formula & functional & remark & result \\
\hline
CH$_{3}$CNCH$_{3}$* → CH$_{3}$NCCH$_{2}$* + H* on Al/Cu-terminated η2-CuAl(001) (axes b < c < a) & r2SCAN+rVV10//rev-vdW-DF2 & the same calculation in rev-vdW-DF2 missed its lab check & forward activation barrier from the adsorbed reactant 1.27 eV \\
CCCHCO* dissociation into CHCC* and CO* on Ir(100) & RPBE//rev-vdW-DF2 & - & forward activation barrier from the adsorbed reactant 0.82 eV \\
CHNH(a) → HCN(a) + H(a) on the Pt(111) facet & r2SCAN+rVV10//rev-vdW-DF2 & the same calculation in rev-vdW-DF2 missed its lab check & forward activation barrier from the adsorbed reactant 1.34 eV \\
CH$_{3}$NCCH$_{2}$* → CH$_{3}$N* + CH$_{2}$C* on Al-terminated Ni$_{2}$Al$_{3}$(10$\bar{1}$1) & r2SCAN+rVV10//rev-vdW-DF2 & the same calculation in rev-vdW-DF2 missed its lab check; the barrier may be far too high, as the path may not begin at the reactant's lowest pose & forward activation barrier from the adsorbed reactant 1.60 eV; energy of the activated complex relative to the reactant in the gas phase -1.80 eV \\